Computed values

aqueous cleavage of the Sn-O bond of Sn(OH)3-OZn(OH)(H2O)2 (a cluster model of an oxide of In, Ga, Zn or Sn, such as IGZO or ITO) by F⁻, 1 M etchant, 3 more waters treated explicitly, bond from the metal to the incoming group forms first | r²SCAN-D4/SMD//B3LYP-D4 (remark: this method missed its lab check; the change with temperature is unreliable; the metal has fewer neighbors than in many solids, so may react far more easily than its film; the metal may hold too few waters; ωB97M-V's barriers on metals are below measured ones; forms with a further bridge, which can be much lower, were left out) | lg(k/s⁻¹) per bond from Eyring theory at 80 °C and c(etchant) = 1 mol/L 4.6
gaseous CH3OO, name: methylperoxyl radical | ωB97M-V//ωB97X-D3(BJ) | ΔE_relax (anion, neutral geometry → anion geometry) -0.47 eV
gas-phase dissociative electron attachment e⁻ + WO(OMe) → W(OMe)⁻ + O | ωB97M-V//ωB97X-D3(BJ) (remark: not checked against measurements) | thermochemical threshold at 0 K 6.73 eV
Sb-doped 3C-SiC (F-43m) with 6.25% of the Si sites substituted (3.0×10²¹ cm⁻³), regularly spaced neutral dopants, constrained to the pristine r2SCAN cell, no SO coupling | r2SCAN (remark: not checked against measurements) | mean energy of the Sb s level in the conduction band (above the valence band edge) 4.79 eV | bottom of the Sb s level in the conduction band (above the valence band edge) 4.22 eV | top of the Sb s level in the conduction band (above the valence band edge) 5.18 eV | filling of the Sb s level in the conduction band 0.0 % | share on Sb of the Sb s level in the conduction band 34 %